DFT results

## orthorhombic CaVO3 [Pnma]
r2SCAN+DMFT at 600 K, paramagnetic results
paramagnetic bandgap E_g calculated with DMFT: 0.0 eV